RhPdB [Fdd2] / HSE06, intrinsic part, bands filled at 300 K / spin-Hall conductivity (SHC) at the HSE06 level 102 ħ/e S/cm / HSE06 spin Hall conductivity with spin polarization parallel to the spin current 225 ħ/e S/cm
orthorhombic palladium diselenide / HSE06, intrinsic part, bands filled at 300 K / spin-Hall conductivity (SHC) at the HSE06 level -1 ħ/e S/cm / HSE06 spin Hall conductivity with spin polarization parallel to the spin current 1 ħ/e S/cm
FeB-type hafnium monosilicide / HSE06, intrinsic part, bands filled at 300 K / spin-Hall conductivity (SHC) at the HSE06 level -1164 ħ/e S/cm / HSE06 spin Hall conductivity with spin polarization parallel to the spin current 169 ħ/e S/cm
Zn2SnGeAs4 [I-4] / HSE06, intrinsic part, bands filled at 300 K / spin-Hall conductivity (SHC) at the HSE06 level 0 ħ/e S/cm / HSE06 spin Hall conductivity with spin polarization parallel to the spin current 0 ħ/e S/cm
Hf3GaN [Cmcm] / HSE06, intrinsic part, bands filled at 300 K / spin-Hall conductivity (SHC) at the HSE06 level -258 ħ/e S/cm / HSE06 spin Hall conductivity with spin polarization parallel to the spin current 64 ħ/e S/cm
Ge2Se [Cmcm] / HSE06, intrinsic part, bands filled at 300 K / spin-Hall conductivity (SHC) at the HSE06 level 19 ħ/e S/cm / HSE06 spin Hall conductivity with spin polarization parallel to the spin current 20 ħ/e S/cm
BaBi2 [P21/m] / HSE06, intrinsic part, bands filled at 300 K / spin-Hall conductivity (SHC) at the HSE06 level 173 ħ/e S/cm / HSE06 spin Hall conductivity with spin polarization parallel to the spin current 143 ħ/e S/cm
InAs2Te [P4/mmm] / HSE06, intrinsic part, bands filled at 300 K / spin-Hall conductivity (SHC) at the HSE06 level 93 ħ/e S/cm / HSE06 spin Hall conductivity with spin polarization parallel to the spin current 2 ħ/e S/cm
1T-hafnium ditelluride / HSE06, intrinsic part, bands filled at 300 K / spin-Hall conductivity (SHC) at the HSE06 level 0 ħ/e S/cm / HSE06 spin Hall conductivity with spin polarization parallel to the spin current 41 ħ/e S/cm
Pd4ZnAl3 [R3] / HSE06, intrinsic part, bands filled at 300 K / spin-Hall conductivity (SHC) at the HSE06 level 344 ħ/e S/cm / HSE06 spin Hall conductivity with spin polarization parallel to the spin current 157 ħ/e S/cm
PdSbTe [P213] / HSE06, intrinsic part, bands filled at 300 K / spin-Hall conductivity (SHC) at the HSE06 level 450 ħ/e S/cm / HSE06 spin Hall conductivity with spin polarization parallel to the spin current 140 ħ/e S/cm
LiPdTl4 [I4/mcm] / HSE06, intrinsic part, bands filled at 300 K / spin-Hall conductivity (SHC) at the HSE06 level 9 ħ/e S/cm / HSE06 spin Hall conductivity with spin polarization parallel to the spin current 598 ħ/e S/cm